DFT results

According to r2SCAN+rVV10, Ba2RhSb in Amm2 has a Drude plasma frequency of 1.78 eV, an RMS Fermi velocity of 3.93 ×10⁵ m/s, a ρλ of 66.7 ×10⁻¹⁶ Ω m², a smallest principal plasma frequency of 1.08 eV, a largest principal value of ω_p of 2.60 eV and a ρλ product along the best axis of 36.3 ×10⁻¹⁶ Ω m².